We ran MS-B86bl on a neutral V$_{\mathrm{Mo}}$ center (next to 8 Mo) in tetragonal Mo$_3$Nb (P4/mmm) (periodic cell with 32 atoms) and found that its density of states within about 0.4 eV of the Fermi energy is 0.674 states/eV per atom.
We ran PBEsol on a (101) slab of In$_2$Pd$_4$La (approximately 9 Å thick, indexed in the ordered unit cell, with Ga on the outermost In sites) and found that its density of states within about 0.2 eV of the Fermi energy is 0.457 states/eV per atom.
We ran r2SCAN on Fe5GaSn2 (Cmmm) and found that its magnetization M is 1.50 μB per atom.
We ran HSE06 on orthorhombic Mn$_4$YSi$_2$ (100) (Cmmm) (9.6 Å slab) and found that its calculated electronic band gap is 0.00 eV.
We ran rev-vdW-DF2 on tetragonal AuRh$_2$Zr$_2$ (100) (P4/mbm) (7.3 Å slab) (remark: doubtful: it includes the strain energy of another functional's geometry) and found that its specific surface energy is 2.08 J m-2.
When monoclinic ScY$_7$Si$_8$ (C2/m) (dopants far apart) is calculated with r²SCAN+D3(BJ)-ATM, the density of states within about 0.4 eV of the Fermi energy is 0.489 states/eV per atom and the pair binding energy (negative = bound) is -0.004 eV.
When a Cd$_{\mathrm{In}}$ center (site 2 of 3) in monoclinic ordered Sc$_{0.125}$In$_{0.75}$Al$_{0.125}$N (C2/m) (1 out of 12) is calculated with HSE06 (remark: doubtful), the M$_{tot}$ per cell is 1 Bohr magnetons.
When wurtzite MnTe (11$\bar{2}$0) (6.6 Å slab) is calculated with PBEsol (remark: not the ground state), the specific surface energy is 0.37 J m-2.